| crystal | symmetry | system | theory | remark | result |
|---|---|---|---|---|---|
| orthorhombic CoGa2 | Fddd | - | DFT-r2SCAN | - | calculated bandgap energy 0.00 eV |
| Ca6VS8 | Fm-3m | - | DFT-r2SCAN | doubtful: it includes the strain energy of another functional's geometry | ΔEf -2.09 eV/atom |
| tetragonal Y2PtIn (110) | P4/mmm | 12.5 Å thick film | optB88-vdW | - | density of states within about 0.2 eV of the Fermi energy 0.737 states/eV per atom |
| tetragonal Sc3TiIr4 (110) | P4/mmm | 10.9 Å thick film | BLYP | - | density of states within about 0.2 eV of the Fermi energy 0.677 states/eV per atom |
| tetragonal TaFe2Al | P4/mmm | point defect Sn_{Al}, substituted fraction x = 1/8 | DFT-r2SCAN | - | ΔE_sub 1.89 eV |
| orthorhombic InAlS2Se | Cmc2_1 | free-standing 2D crystal, 2 layers thick | HSE06+D3 | - | EA 4.33 eV |
| rhombohedral SrNiGe2 (11-20) | R-3m | 6.0 Å thick film | DFT-PBEsol | - | E_surf 0.97 J m-2 |
| rhombohedral In3GaP2Sb2 | R3m | point defect Ga_{In} (q = 0) (next to 4 P), supercell size: 32 atoms, reference: pure elements | AM05 | doubtful: it includes the strain energy of another functional's geometry | defect formation energy -0.01 eV |
| monoclinic Ga8Te4SeS3 | Pm | point defect P_{Te} (site 4 of 4), substituted fraction x = 1/8 | PET-OMat-S (machine-learned potential) | doubtful: it includes the strain energy of another functional's geometry | ΔE_sub 0.82 eV |
| PtSe2 | R-3m | sheet, 3 layers | HSE06+D3 | - | cleavage energy 0.31 J m-2 |
| Ti3NbRu4 | P4/mmm | neutral Ti vacancy (site 1 of 2), 32-atom cell | DFT-HSE06 | doubtful | density of states within about 0.4 eV of the Fermi energy 0.231 states/eV per atom |
| hexagonal Mg4PtPdGe2 (11-20) | P-6m2 | 4.4 Å thick film | DFT-r2SCAN | - | E_surf 1.00 J m-2 |
| Ga4NP2Sb | Pmm2 | neutral Sb vacancy, 32-atom cell, from the pure elements | MACE-MPA-0 (machine-learned potential) | - | defect formation energy 0.36 eV |
| In8As2PSb5 | Cm | - | DFT-PBEsol | - | ΔH_mix relative to In8P3Sb5 (Cm) and In8As3Sb5 (Cm) 0.279 meV per atom |
| tetragonal TiRhPtZn (100) | I-4m2 | 8.0 Å thick film | r²SCAN+SOC | - | work function Φ 4.63 eV |
| Na2HgSnSe4 | I-4 | (100) surface, 6.7 Å film | AM05 | - | EA 3.50 eV |
| monoclinic aluminium monotelluride | C2/m | free-standing 2D crystal, 1 monolayer | rev-vdW-DF2 | - | ionization potential 5.17 eV |
| orthorhombic Co6Ga5Al | Cmmm | - | PET-OMat-S (machine-learned potential) | - | ΔEf -0.33 eV/atom |
| Sr2CoReO6 | P21/c | N substituting for O (site 1 of 3), 1 in 24 | DFT-PBEsol | not the ground state | ΔE_sub 2.53 eV |
| tetragonal Sn2TiO4 | P4_2/mbc | point defect Sc_{Sn}, substituted fraction x = 1/8 | DFT-HSE06 | - | calculated ε(lowest unoccupied) − ε(highest occupied) 0.000 eV; total spin magnetic moment of the cell 1 Bohr magnetons; max. atomic spin moment ms 0.232 Bohr magnetons |
| tetragonal Mn4CuAl5 | P4/mmm | point defect V_{Cu} (q = 0), 40-atom simulation cell | DFT-PBEsol | - | density of states within about 0.4 eV of the Fermi energy 0.537 states/eV per atom; degree of spin polarisation around EF -33.59 %; total spin magnetic moment of the cell 35.14 Bohr magnetons; max. atomic spin moment ms 2.318 Bohr magnetons |
| tetragonal lithium aluminum diselenide | I-42d | - | PET-OMAD-S+D3(BJ) (machine-learned potential) | - | atomic volume 21.9 Å³/atom |
| tetragonal BaLa2ZnS5 | I4/mcm | point defect Ce_{La}, substituted fraction x = 1/8 | DFT-PBEsol | - | a-axis lattice constant 7.863 Å; lattice constant c 13.51 Å; mean dopant-site bond length (CN = 8) 2.946 Å; relative change in volume per atom -0.409 % |
| hexagonal Y6CoSb2 | P-62m | - | DFT-r2SCAN | - | atomic volume 26.9 Å³/atom |
| SrScP | P4/nmm | (100) surface, 16.6 Å film | DFT-PBEsol | - | E_surf 0.88 J m-2 |
| orthorhombic silver(I) tricyanomethanide | Ima2 | point defect Ge_{C} (site 3 of 3), substituted fraction x = 1/32 | HSE06+D3(BJ) | - | calculated largest energy gap near the Fermi level 2.023 eV; calculated ε(lowest unoccupied) − ε(highest occupied) 1.665 eV |
| EuZnSbF | - | slab cut parallel to the (100) plane, ca. 8 Å thick, outermost antimony exchanged for phosphorus | DFT-r2SCAN | - | max. atomic spin moment ms 6.588 Bohr magnetons |
| orthorhombic RuNi5 (010) | Pmmn | 15.0 Å thick film | HISS | doubtful: it includes the strain energy of another functional's geometry | E_surf 1.52 J m-2 |
| triclinic AgC4NH3I | P-1 | point defect Ga_{C} (site 3 of 4), substituted fraction x = 1/16 | DFT (LDA) | - | total spin magnetic moment of the cell 1 Bohr magnetons; max. atomic spin moment ms 0.214 Bohr magnetons |
| monoclinic Mg3Cd5Te8 | Pm | point defect V_{Mg} (q = 0) (site 3 of 3), supercell size: 32 atoms, reference: pure elements | SevenNet-0 (machine-learned potential) | - | defect formation energy 2.33 eV |
| monoclinic Ca2HgBr6 | C2/m | - | MACE-MPA-0+D3(BJ) (machine-learned potential) | - | bulk modulus B0 18 GPa |
| orthorhombic CaFeGaO4 | Cmcm | point defect V_{O} (q = 0) (4-fold site), supercell size: 28 atoms, reference: pure elements | r²SCAN+rVV10 | doubtful: it includes the strain energy of another functional's geometry | defect formation energy 5.11 eV |